First-principles data

BiTe (P-3m1), electrons | HSE06 + SOC | Seebeck coefficient α for a doping density of 1e+18/cm³ at 900 K: -34 μV/K | Seebeck coefficient α for a doping density of 1e+19/cm³ at 900 K: -38 μV/K
rhombohedral Bi2TeSe2 (R3m), positive charge carriers (holes) | r²SCAN + SOC (remark: The undoped crystal's own electrons and holes change the coefficient by 10 μV/K or more up to 10¹⁸ per cm³ at 300 K, up to 10¹⁹ at 600 K and up to 10²⁰ at 900 K, and the second set's often at heavier doping and lower temperature too. Those values, of which some even have their sign reversed, hang on the gap, and on giving electrons and holes the same relaxation time. r2SCAN usually makes a gap too narrow. HSE06 gives these bands a gap of 0.05 eV) | Seebeck coefficient α for a doping density of 1e+18/cm³ at 900 K: -1 μV/K | Seebeck coefficient α for a doping density of 1e+19/cm³ at 900 K: 39 μV/K
monoclinic CaScO5As (C2/c), positive charge carriers (holes) | HSE06 + SOC | Seebeck coefficient α for a doping density of 1e+18/cm³ at 900 K: 826 μV/K | Seebeck coefficient α for a doping density of 1e+19/cm³ at 900 K: 627 μV/K | Seebeck coefficient α for a doping density of 1e+20/cm³ at 900 K: 429 μV/K | Seebeck coefficient α for a doping density of 1e+21/cm³ at 900 K: 230 μV/K
rhombohedral MgCaTe2 (R-3m), free carriers (electrons) | HSE06 + SOC | Seebeck coefficient α for a doping density of 1e+18/cm³ at 900 K: -642 μV/K | Seebeck coefficient α for a doping density of 1e+19/cm³ at 900 K: -445 μV/K | Seebeck coefficient α for a doping density of 1e+20/cm³ at 900 K: -259 μV/K | Seebeck coefficient α for a doping density of 1e+21/cm³ at 900 K: -120 μV/K
hexagonal MgO (P63/mmc), free carriers (electrons) | r²SCAN + SOC | Seebeck coefficient α for a doping density of 1e+18/cm³ at 900 K: -528 μV/K | Seebeck coefficient α for a doping density of 1e+19/cm³ at 900 K: -332 μV/K | Seebeck coefficient α for a doping density of 1e+20/cm³ at 900 K: -147 μV/K
SbTe (P-3m1), holes | HSE06 + SOC | Seebeck coefficient α for a doping density of 1e+21/cm³ at 900 K: 53 μV/K
monoclinic MgH2Se2O6 (P21/c), positive charge carriers (holes) | HSE06 + SOC (remark: The holes are so heavy that they may hop rather than move in bands, which the calculation assumes) | Seebeck coefficient α for a doping density of 1e+18/cm³ at 900 K: 825 μV/K | Seebeck coefficient α for a doping density of 1e+19/cm³ at 900 K: 627 μV/K | Seebeck coefficient α for a doping density of 1e+20/cm³ at 900 K: 428 μV/K | Seebeck coefficient α for a doping density of 1e+21/cm³ at 900 K: 227 μV/K
orthorhombic ordered BaTe0.5Se1.5 (Immm), positive charge carriers (holes) | r²SCAN + SOC (remark: The undoped crystal's own electrons and holes change the coefficient by 10 μV/K or more up to 10²¹ per cm³ at 300 K, up to 10²¹ at 600 K and up to 10²¹ at 900 K, and the second set's often at heavier doping and lower temperature too. Those values, of which some even have their sign reversed, hang on the overlap, and on giving electrons and holes the same relaxation time. r2SCAN can close a real gap. HSE06 gives these bands no gap) | Seebeck coefficient α for a doping density of 1e+19/cm³ at 900 K: -3 μV/K
Ba3Ca2Si2N6 (C2/c), electrons | r²SCAN + SOC | Seebeck coefficient α for a doping density of 1e+21/cm³ at 900 K: -75 μV/K
TiS3 (Cmcm), electrons | r²SCAN + SOC (remark: The undoped crystal's own electrons and holes change the coefficient by 10 μV/K or more up to 10¹⁹ per cm³ at 600 K and up to 10²⁰ at 900 K, and the second set's often at heavier doping and lower temperature too. Those values, of which some even have their sign reversed, hang on the gap, and on giving electrons and holes the same relaxation time. r2SCAN usually makes a gap too narrow. HSE06 gives these bands a gap of 1.00 eV) | Seebeck coefficient α for a doping density of 1e+18/cm³ at 900 K: 8 μV/K
rhombohedral Sr6ScAlB6O18 (R-3), free carriers (electrons) | HSE06 + SOC (remark: The electrons are so heavy that they may hop rather than move in bands, which the calculation assumes) | Seebeck coefficient α for a doping density of 1e+18/cm³ at 900 K: -848 μV/K | Seebeck coefficient α for a doping density of 1e+19/cm³ at 900 K: -650 μV/K | Seebeck coefficient α for a doping density of 1e+20/cm³ at 900 K: -451 μV/K | Seebeck coefficient α for a doping density of 1e+21/cm³ at 900 K: -253 μV/K
hexagonal AlTe (P63/mmc), positive charge carriers (holes) | r²SCAN + SOC (remark: The undoped crystal's own electrons and holes change the coefficient by 10 μV/K or more up to 10¹⁸ per cm³ at 900 K, and the second set's often at heavier doping and lower temperature too. Those values hang on the gap, and on giving electrons and holes the same relaxation time. r2SCAN usually makes a gap too narrow. HSE06 gives these bands a gap of 1.38 eV) | Seebeck coefficient α for a doping density of 1e+21/cm³ at 900 K: 50 μV/K
strontium hexaaluminate (Al12SrO19), positive charge carriers (holes) | r²SCAN + SOC | Seebeck coefficient α for a doping density of 1e+18/cm³ at 900 K: 677 μV/K | Seebeck coefficient α for a doping density of 1e+19/cm³ at 900 K: 479 μV/K | Seebeck coefficient α for a doping density of 1e+20/cm³ at 900 K: 282 μV/K | Seebeck coefficient α for a doping density of 1e+21/cm³ at 900 K: 101 μV/K
hexagonal ZnBaGe (P63/mmc), positive charge carriers (holes) | HSE06 + SOC | Seebeck coefficient α for a doping density of 1e+19/cm³ at 900 K: 0 μV/K | Seebeck coefficient α for a doping density of 1e+20/cm³ at 900 K: 4 μV/K
MgP2 (P43212), electrons | HSE06 + SOC | Seebeck coefficient α for a doping density of 1e+18/cm³ at 900 K: -651 μV/K | Seebeck coefficient α for a doping density of 1e+19/cm³ at 900 K: -453 μV/K | Seebeck coefficient α for a doping density of 1e+20/cm³ at 900 K: -258 μV/K | Seebeck coefficient α for a doping density of 1e+21/cm³ at 900 K: -100 μV/K
rhombohedral Y2S3O12 (R-3c), free carriers (electrons) | HSE06 + SOC (remark: The electrons are so heavy that they may hop rather than move in bands, which the calculation assumes) | Seebeck coefficient α for a doping density of 1e+18/cm³ at 900 K: -852 μV/K | Seebeck coefficient α for a doping density of 1e+19/cm³ at 900 K: -653 μV/K | Seebeck coefficient α for a doping density of 1e+20/cm³ at 900 K: -456 μV/K | Seebeck coefficient α for a doping density of 1e+21/cm³ at 900 K: -264 μV/K
orthorhombic AlMnSi (Pnma), positive charge carriers (holes) | HSE06 + SOC | Seebeck coefficient α for a doping density of 1e+18/cm³ at 900 K: 797 μV/K | Seebeck coefficient α for a doping density of 1e+19/cm³ at 900 K: 599 μV/K | Seebeck coefficient α for a doping density of 1e+20/cm³ at 900 K: 402 μV/K | Seebeck coefficient α for a doping density of 1e+21/cm³ at 900 K: 219 μV/K
hexagonal Ga12SrO19 (P63/mmc), positive charge carriers (holes) | DFT-HSE06 | Seebeck coefficient α for a doping density of 1e+18/cm³ at 900 K: 785 μV/K | Seebeck coefficient α for a doping density of 1e+19/cm³ at 900 K: 587 μV/K | Seebeck coefficient α for a doping density of 1e+20/cm³ at 900 K: 389 μV/K | Seebeck coefficient α for a doping density of 1e+21/cm³ at 900 K: 193 μV/K
Mg5Te4Se (P3m1), holes | HSE06 + SOC | Seebeck coefficient α for a doping density of 1e+18/cm³ at 900 K: 600 μV/K | Seebeck coefficient α for a doping density of 1e+19/cm³ at 900 K: 405 μV/K | Seebeck coefficient α for a doping density of 1e+20/cm³ at 900 K: 238 μV/K | Seebeck coefficient α for a doping density of 1e+21/cm³ at 900 K: 118 μV/K
orthorhombic Ga2Ca3As4 (Pnnm), positive charge carriers (holes) | r²SCAN + SOC (remark: The undoped crystal's own electrons and holes change the coefficient by 10 μV/K or more up to 10¹⁸ per cm³ at 600 K and up to 10¹⁹ at 900 K, and the second set's often at heavier doping and lower temperature too. Those values, of which some even have their sign reversed, hang on the gap, and on giving electrons and holes the same relaxation time. r2SCAN usually makes a gap too narrow. HSE06 gives these bands a gap of 0.77 eV) | Seebeck coefficient α for a doping density of 1e+18/cm³ at 900 K: -6 μV/K
tetragonal HfGeTe (P4/nmm), free carriers (electrons) | HSE06 + SOC | Seebeck coefficient α for a doping density of 1e+18/cm³ at 900 K: -1 μV/K | Seebeck coefficient α for a doping density of 1e+19/cm³ at 900 K: -1 μV/K | Seebeck coefficient α for a doping density of 1e+20/cm³ at 900 K: -1 μV/K
trigonal TaHfLaO6 (P-31c), free carriers (electrons) | HSE06 + SOC | Seebeck coefficient α for a doping density of 1e+18/cm³ at 900 K: -836 μV/K | Seebeck coefficient α for a doping density of 1e+19/cm³ at 900 K: -637 μV/K | Seebeck coefficient α for a doping density of 1e+20/cm³ at 900 K: -439 μV/K | Seebeck coefficient α for a doping density of 1e+21/cm³ at 900 K: -241 μV/K
AuScSnTe3 (P21/m), electrons | r²SCAN + SOC (remark: The undoped crystal's own electrons and holes change the coefficient by 10 μV/K or more up to 10¹⁸ per cm³ at 300 K, up to 10¹⁹ at 600 K and up to 10²⁰ at 900 K, and the second set's often at heavier doping and lower temperature too. Those values, of which some even have their sign reversed, hang on the gap, and on giving electrons and holes the same relaxation time. r2SCAN usually makes a gap too narrow) | Seebeck coefficient α for a doping density of 1e+19/cm³ at 900 K: 0 μV/K
orthorhombic ZrCuCsSe3 (Cmcm), free carriers (electrons) | r²SCAN + SOC (remark: The undoped crystal's own electrons and holes change the coefficient by 10 μV/K or more up to 10¹⁹ per cm³ at 600 K and up to 10²⁰ at 900 K, and the second set's often at heavier doping and lower temperature too. Those values hang on the gap, and on giving electrons and holes the same relaxation time. r2SCAN usually makes a gap too narrow. HSE06 gives these bands a gap of 0.95 eV) | Seebeck coefficient α for a doping density of 1e+18/cm³ at 900 K: -10 μV/K